Calculated properties

ordered Hf0.6Ti0.4C (C2/m), Ta-on-Ti substitution, 1 out of 6 by OFR2 (remark: doubtful: it includes the strain energy of another functional's geometry) -> ΔE_sub -0.04 eV
barium titanate (C222_1), Ca-on-Ba substitution (site 1 of 2), 1 out of 6 by DFT (r2SCAN) -> ΔE_sub 0.61 eV
LaHf2Pd9 (P4/mmm), Ti substituting for Hf, 1 in 4 by PET-OMat-S (machine-learned potential) -> ΔE_sub 1.01 eV
ZnHf2Si (P-1), Pb-on-Si substitution, 1 out of 8 by DFT (r2SCAN) -> ΔE_sub 2.27 eV
filled skutterudite Ru4LaAs12, Pt-on-Ru substitution, 1 out of 8 by hybrid DFT (HSE06) (remark: doubtful: it includes the strain energy of another functional's geometry) -> ΔE_sub -1.13 eV
Ba2SrTaO6 (P21/c), F substituting for O (site 2 of 3), 1 in 24 by r2SCAN-L (remark: doubtful: it includes the strain energy of another functional's geometry) -> ΔE_sub -3.41 eV
CaCrMnP2 (I-4m2), Sr substituting for Ca, 1 in 5 by DFT (r2SCAN) (remark: doubtful: it includes the strain energy of another functional's geometry) -> ΔE_sub 0.32 eV
Mg2NaRbP2 (P4mm), Ba-on-Rb substitution, 1 out of 8 by hybrid DFT (HSE06) (remark: doubtful: it includes the strain energy of another functional's geometry) -> ΔE_sub -0.23 eV